Calculated properties

Calculations on Sr$_2$Sn$_4$Te$_5$S [C2/m] with DFT-PBEsol yield a harmonic mean of the directional hole effective masses of 0.096 mₑ, a Hill-averaged shear modulus G$_H$ of 21.48 GPa, a Young's modulus E in the Hill approximation of 55.39 GPa, a highest Gamma-point phonon wavenumber of the calculated cell of 221.8 1/cm, a Poisson's ratio (Hill) of 0.289 and a polycrystalline P-wave velocity of 3.538 km s⁻¹.
Calculations on Lu2Cl3I3 [P-6] with DFT-HSE06 (remark: doubtful) yield a harmonic mean of the directional hole effective masses of 0.445 mₑ.
With SCAN+rVV10, we obtain for Al8AsN7 [F-43m] (remark: doubtful: the gap is so narrow that the bands may be inverted) a harmonic mean of the directional hole effective masses of 0.473 mₑ.
Calculations on BaLuO$_6$Br [P312] with WC (remark: doubtful) yield a harmonic mean of the directional hole effective masses of 4.325 mₑ.
Calculations on Cs$_3$KPb$_4$O$_6$ [R3] with DFT (LDA) yield a harmonic mean of the directional hole effective masses of 0.324 mₑ and an enthalpy of mixing ΔH$_{mix}$ from the I213 end members K$_2$Pb$_2$O$_3$ and Cs$_2$Pb$_2$O$_3$ of 11.27 meV atom⁻¹.
Calculations on LaAg$_3$AuIn [R3m] with DFT-HSE06 (remark: doubtful: the gap is so narrow that the bands may be inverted) yield a harmonic mean of the directional hole effective masses of 0.368 mₑ.
Calculations on FrRbCuAgTe$_2$ [C2/m] with r2SCAN+rVV10 yield a harmonic mean of the directional hole effective masses of 0.193 mₑ and an enthalpy of mixing ΔH$_{mix}$ from the P$\bar{3}$m1 end members FrRbAg$_2$Te$_2$ and FrRbCu$_2$Te$_2$ of 6.903 meV atom⁻¹.
With DFT-HSE06, we obtain for CaLaZnNbO6 [P1] (remark: doubtful) a harmonic mean of the directional hole effective masses of 0.716 mₑ.
Calculations on PbHg2ZnS4 [R3m] with DFT-PBEsol yield a harmonic mean of the directional hole effective masses of 0.364 mₑ.
Calculations on KBaAs [F$\bar{4}$3m] with PBEsol+D3(BJ) (remark: doubtful) yield a harmonic mean of the directional hole effective masses of 1.088 mₑ.
Calculations on CsScS$_2$ [R$\bar{3}$m] with r2SCAN+rVV10 yield a harmonic mean of the directional hole effective masses of 0.530 mₑ.
With r2SCAN+D3(BJ)-ATM, we obtain for YLu3O8 [Cm] (remark: doubtful) a harmonic mean of the directional hole effective masses of 2.091 mₑ.
Calculations on AlSb2O4Br [P4/mmm] with TASK yield a harmonic mean of the directional hole effective masses of 0.671 mₑ and a median ħω of optical transitions of 7.119 eV.
Calculations on Sc$_2$GeSe$_4$ [C2/m] with DFT-r2SCAN yield a harmonic mean of the directional hole effective masses of 0.752 mₑ.
Calculations on ZnCd$_3$Te$_4$ [R3m] with rev-vdW-DF2 yield a harmonic mean of the directional hole effective masses of 0.116 mₑ.
With DFT-PBEsol, we obtain for Ga$_4$AlAs$_2$N$_3$ [P1] (remark: doubtful) a harmonic mean of the directional hole effective masses of 1.480 mₑ.